First-principles data

[r²SCAN+rVV10 on rev-vdW-DF2 geometries] clean RuAl(110) surface, ordered monolayer of the phosphonic acid C4H11O3P (R-PO(OH)2 → RPO3H* + ½ H2, R = butyl), grafting density 3.19 molecules/nm², 2 per simulation cell (remark: this kind of calculation missed its lab check; r2SCAN+rVV10's magnetism here may be an artefact; such changes were mostly too negative): change in work function on coating = -1.39 eV
[LAK on r²SCAN geometries] amorphous InGaO_x (In/Ga = 1/2), O atom (bonded to 3 Ga; 3.34 Å from the defect) at interstitial H (charge -1; as a hydroxyl; nearest metals Ga at 2.5 Å, Ga at 2.6 Å, In at 2.9 Å, In at 3.1 Å and Ga at 3.3 Å) (remark: such values missed their lab check; a learned potential made the glass; it may ionize in a larger cell; metals trap two of the electrons, and in HSE06 such forms are almost never as stable as charge +1): quadrupole coupling C_Q of ¹⁷O = 4.22 MHz
[ωB97M-V/SMD//B3LYP-D4] H3PO4-induced Ge–O bond scission in GeF3-OSi(OH)3 (a cluster representing germanium silicate) in water, extra explicit waters: 3, etchant: 1 M, mechanism: associative (remark: this method missed its lab check): Gibbs energy of the reactant complex relative to the separated reactants (25 °C) = 13.7 kJ/mol, Gibbs energy of the first intermediate relative to the separated reactants (adduct, 25 °C) = 8.6 kJ/mol, Gibbs energy of the second transition state relative to the separated reactants (H transfer, 25 °C) = 13.0 kJ/mol, Gibbs energy of the second intermediate relative to the separated reactants (adduct, 25 °C) = -35.5 kJ/mol, Gibbs energy of the third transition state relative to the separated reactants (Ge-O forms, 25 °C) = -16.1 kJ/mol, Gibbs energy of the third intermediate relative to the separated reactants (adduct, 25 °C) = -55.9 kJ/mol
[harmonic transition-state theory on RPBE//rev-vdW-DF2] decomposition of chemisorbed or physisorbed SiI3N(CH3)2 to surface-bound SiI2N(CH3)2 and I on Si/Ti-terminated Ti5Si3(0001) (remark: the program warned about an electronic state; it probably has a faster way to split; the saddle is mainly another motion than the bond's breaking): log10 of the forward rate constant in s⁻¹ (200 °C) = 11.5, log10 of the forward rate constant in s⁻¹ (300 °C) = 11.7, log10 of the forward rate constant in s⁻¹ (400 °C) = 11.8, log10 of the backward rate constant in s⁻¹ (300 °C, per site at unit coverages) = -19.0, log10 of the reaction probability per collision from the gas (300 °C) = -6.4
[optB88-vdW//rev-vdW-DF2] SiH2I(ads) on C54-TiSi2(111) (Si-term., 5.9 I/nm² preadsorbed), periodic surface cell of 1.36 square nanometres (remark: the same calculation in rev-vdW-DF2 missed its lab check on clean surfaces; the layer has a lower arrangement that the search missed): formation energy (against SiH4(g), HI(g) and H2(g)) = -0.87 eV, change in adsorption energy from the clean surface (positive if weaker) = 0.59 eV
[rev-vdW-DF2//r²SCAN+rVV10] H-covered C(110) diamond, neutral As atom on C's site, 1.07 nm² simulation cell (remark: r2SCAN+rVV10 missed its lab check; a carrier lies partly on the slab's underside; includes a rearrangement of the surface; its electronic state is in doubt): segregation energy from the fifth atomic layer to the top atomic layer (negative if favourable) = -3.88 eV
[B3LYP-D4/C-PCM] third transition state in the aqueous cleavage of the Si-N bond of SiCl(OH)2-NHSiH3 (a cluster model of nitride with leftover Cl) by HF with H3PO4, 3 further explicit waters, etchant at 1 mol/L, its parts already together, associative path; at this point: Si-F forms and 2 H transfers: Si-N distance (bond to the leaving group) = 1.876 Å, magnitude of the imaginary frequency = 122 cm-1, Si-F distance (forming bond) = 2.358 Å, angle between the forming bond and the bond to the leaving group = 178 degrees
[PBEsol ΔSCF on r²SCAN+rVV10 geometries] hydroxylated hexagonal La2O3(0001), with 10.0 OH per nm², C atom (in C7H11NZr; bonded to H, 2 C and Zr; one of 5 alike) of the adsorbed product of the step O-H* + O-Zr(C5H5)(NMe2)2* → (O)2Zr(C5H5)(NMe2)* + HNMe2 (earlier: ZrCp(NMe2)3 binds at O-H and loses NMe2 as HNMe2), coverage 0.83 per nm² (remark: its lab check passed, but had no case like this; one of several forms of this termination; the surface is metastable, as it has a lower form; the product may have lower forms; a little less sure, as it converged slowly): core-level C 1s binding energy (from the vacuum level of the adsorbate-free surface, calibrated to one measured line) = 288.19 eV
[RPBE] interfacial Al in the Ir(111)/N-TaN(0001) coincidence interface (N-terminated TaN, WC structure type), solute coverage 1 atom per 1.02 nm², 16:13 coincidence cell, 13.9° rotation, TaN strained 2.7% and 2.7% (remark: not checked against measurements; an idealized interface, with no sites tried inside the TaN): segregation energy from a substitutional site in bulk Ir (negative if bound) (most stable site) = -0.84 eV
[r²SCAN on r²SCAN+rVV10 geometries] freestanding (011)-oriented Hf0.5Zr0.5O2 thin film 12 cation layers thick, cut from the ferroelectric orthorhombic Pca2_1 phase, polarization along the c axis, alternating Hf/Zr layers, bare surfaces (remark: not checked against measurements): energy of the crystal that it was cut from relative to the bulk monoclinic (P21/c) phase = 54.6 meV per cation
[r²SCAN+rVV10] Mg,Nb:HfO2, orthorhombic Pbcn, 6.25% Mg + 12.5% Nb on cation sites, unstressed, disorder represented by a single Hf26Nb4Mg2O64 quasirandom cell: mean Bader charge of Nb = 2.90 e, mean Bader charge of Hf = 2.73 e, mean Bader charge of Mg = 1.77 e, mean Bader charge of O = -1.35 e
[harmonic transition-state theory on optB88-vdW//rev-vdW-DF2] reaction MoH2Cp2* → MoH2(Cp)* + (Cp)* on Mo(110) precovered with 4.6 NH per nm², periodic surface cell of 1.75 square nanometres (remark: the same calculation in rev-vdW-DF2 missed its lab check on clean surfaces' barriers; an adsorbate's ring lies on the surface, and has nearly left its metal; may be too fast, as any rise to the separated fragments isn't counted): log10 of the forward rate constant in s⁻¹ (200 °C) = 9.2, log10 of the forward rate constant in s⁻¹ (300 °C) = 9.9, log10 of the forward rate constant in s⁻¹ (400 °C) = 10.4